Computed values

Crystal & Space group & Theory & Result \\
\hline
Hf3ThSb & Cmcm & r2SCAN+rVV10 & volumetric mass density 11.60 g/cm3; energy relative to the most stable decomposition products 38 meV per atom; energy of cohesion 6.25 eV/atom; density of states at the Fermi level 0.78 per eV per atom \\
Rh3AlTe6 & R-3 & r2SCAN & volumetric mass density 7.80 g/cm3; energy of cohesion 3.80 eV/atom; density of states at the Fermi level 0.355 per eV per atom \\
ordered Mg0.5Zn2.5N2 & Pmmn & r2SCAN & volumetric mass density 5.78 g/cm3; energy of cohesion 2.97 eV/atom; density of states at the Fermi level 0.00 per eV per atom \\
HfNF & R-3m & r2SCAN+D4 & volumetric mass density 10.23 g/cm3; energy relative to the most stable decomposition products 46 meV per atom \\